monoclinic (P21/c) Hf0.5Zr0.5O2 with Sc on 3.12% of the cation sites and Ta on 3.12% of the cation sites, stress-free, one quasi-random Hf15Zr15ScTaO64 cell by HSE06 on r²SCAN+rVV10 geometries (remark: not checked against measurements) → total energy relative to the ferroelectric orthorhombic phase (Pca21) -65.9 meV per formula unit
first transition state in the aqueous cleavage of the Si-H bond of Si(SiH3)(CH3)(OH)-H (a cluster model of silicon with carbon) by OH⁻, 3 further explicit waters, etchant at 1 mol/L, associative path; at this point: Si-O forms by B3LYP-D4/C-PCM → Si–H(leaving group) distance 1.518 Å, unsigned wavenumber of the imaginary mode 135 cm⁻¹, forming Si–O bond distance 2.385 Å, angle θ between the incipient bond and the bond to the leaving group (LG) 172 deg